First-principles data

formula & theory & remark & 0 K thermochemical limit for the reaction [eV] \\
\hline
gas-phase ion-pair formation e⁻ + LaCl2(NMe2) → LaCl2⁻ + NMe2⁺ (rearranged) + e⁻ & B2GP-PLYP-D3(BJ)//ωB97X-D3(BJ) & not checked against measurements & 8.19 \\